Simulation summary

Ge5SSe2Te2 (Cm) by GGA-PBE (remark: doubtful: it includes the strain energy of another functional's geometry) -> formation enthalpy -0.15 eV/atom
tungsten niobium silicide WNbSi4 (I4_1/amd) by GGA-PBEsol -> formation enthalpy -0.51 eV/atom
Hg2SeTe (R-3m) by r²SCAN -> formation enthalpy -0.06 eV/atom
TiWN2 (R-3m) by MACE-MPA-0 (machine-learned potential) -> formation enthalpy -0.90 eV/atom
sodium copper rhenium oxide NaCuRe2O8 (I-4) by r²SCAN -> formation enthalpy -1.63 eV/atom
PbMoS2Se2 (Cm) by rev-vdW-DF2 -> formation enthalpy -0.33 eV/atom
scandium gallium aluminum arsenide ScGa3Al2As6 (P3m1) by GGA-PBE -> formation enthalpy -0.47 eV/atom
Sc2Al2C2Si (R3m) by SevenNet-0 (machine-learned potential) -> formation enthalpy -0.05 eV/atom
L12 Pt3Zn (Pm-3m) by GGA-PBEsol -> formation enthalpy -0.32 eV/atom
ordered In0.8Al0.2As (R3m) by TPSS (remark: doubtful: it includes the strain energy of another functional's geometry) -> formation enthalpy -0.24 eV/atom
tin platinum telluride SnPt2Te6 (P-3m1) by PBE+D3(BJ) -> formation enthalpy -0.32 eV/atom
lithium molybdenum oxide Li6MoO6 (R-3) by GGA-PBE -> formation enthalpy -2.04 eV/atom
ZrMo2ReS8 (P3m1) by r²SCAN (remark: doubtful: it includes the strain energy of another functional's geometry) -> formation enthalpy -0.90 eV/atom
CrWB2 (Amm2) by MACE-MPA-0 (machine-learned potential) -> formation enthalpy -0.46 eV/atom
magnesium mercury zinc telluride MgHgZnTe3 (Cm) by r²SCAN -> formation enthalpy -0.59 eV/atom
copper indium aluminum telluride Cu2InAlTe4 (I-4) by r²SCAN (remark: doubtful: it includes the strain energy of another functional's geometry) -> formation enthalpy -0.40 eV/atom
Ga4Se3Te3 (C2/m) by rev-vdW-DF2 -> formation enthalpy -0.27 eV/atom
cubic perovskite barium tin oxide by SevenNet-0 (machine-learned potential) -> formation enthalpy -2.23 eV/atom
Cs2Zn3N2Te (P6/mmm) by AM05 -> formation enthalpy -0.18 eV/atom
Pt2PdCoSi4 (Pm) by GGA-PBE -> formation enthalpy -0.57 eV/atom
tungsten diselenide, sheet by PET-OMat-S (machine-learned potential) -> formation enthalpy -0.46 eV/atom
barium lead titanium oxide BaPbTi2O6 (P4/mmm) by vdW-DF-C09 (remark: doubtful: it includes the strain energy of another functional's geometry) -> formation enthalpy -3.05 eV/atom
sodium bismuth telluride NaBiTe2 (Fdd2) by r²SCAN -> formation enthalpy -0.62 eV/atom
rock-salt gallium(III) phosphide by GGA-PBE -> formation enthalpy -0.01 eV/atom; vs experiment: GaP (F-43m): formation enthalpy = -103.8 kJ/mol (from red phosphorus)
Al3B3N4P2 (P3m1) by MACE-MPA-0 (machine-learned potential) (remark: doubtful: it includes the strain energy of another functional's geometry) -> formation enthalpy -0.17 eV/atom
silicon carbide (P3m1) by GGA-PBEsol -> formation enthalpy 0.26 eV/atom; vs experiment: SiC (phase not stated): formation enthalpy = -65.3 kJ/mol (298 K, marked uncertain)
VMoSe4 (P-6m2) by LDA (remark: doubtful: it includes the strain energy of another functional's geometry) -> formation enthalpy -0.73 eV/atom
SSi3O8 (C2) by GGA-PBE -> formation enthalpy -2.10 eV/atom
MgZnPb2Sb4 (I-4) by MACE-MPA-0 (machine-learned potential) -> formation enthalpy 0.03 eV/atom
tin zinc oxide SnZnO2 (P-4m2) by SevenNet-l3i5 (machine-learned potential) -> formation enthalpy -1.10 eV/atom
Sc3Al2N5 (I4/mmm) by TPSS (remark: doubtful: it includes the strain energy of another functional's geometry) -> formation enthalpy -1.60 eV/atom
BiSbSe3 (R3m) by SevenNet-l3i5+D3(BJ) (machine-learned potential) -> formation enthalpy -0.34 eV/atom